Computed values

Al incorporated on the Si sublattice (AlSi) in alpha-quartz SiO2 (in the q = -1 charge state) was studied in r2SCAN (remark: such values missed their lab check), where its initial-state O 1s core-level binding-energy shift relative to the perfect crystal, averaged over 4 atoms 1.7 Å from the defect center equals -2.21 eV, its initial-state O 1s core-level binding-energy shift relative to the perfect crystal, averaged over 3 atoms 3.5 Å from the defect center equals -0.92 eV, its O 1s binding energy shift from the defect-free crystal in the initial-state approximation, for one atom 3.6 Å from the defect centre (lower value of 2 site types at this distance) equals -0.91 eV, its mean O 1s BE shift vs. defect-free bulk in the initial-state approximation (2 atoms 3.6 Å from the defect centre, higher-valued of 2 groups at this distance) equals -0.72 eV and its O 1s binding energy shift relative to defect-free bulk in the initial-state approximation (single atom 4.0 Å from the defect centre) equals -0.90 eV.
Sn on Hf's site next to interstitial N in monoclinic HfO2 (space group P21/c) (charge +3) was studied in r2SCAN (remark: such values missed their lab check), where its O 1s binding energy shift relative to defect-free bulk in the initial-state approximation (single atom 2.3 Å from the defect centre) equals 0.49 eV, its O 1s binding energy shift relative to defect-free bulk in the initial-state approximation (single atom 3.3 Å from the defect centre) equals 1.03 eV, its O 1s binding energy shift relative to defect-free bulk in the initial-state approximation (single atom 3.4 Å from the defect centre) equals 1.00 eV and its O 1s binding energy shift relative to defect-free bulk in the initial-state approximation (single atom 3.7 Å from the defect centre) equals 0.57 eV.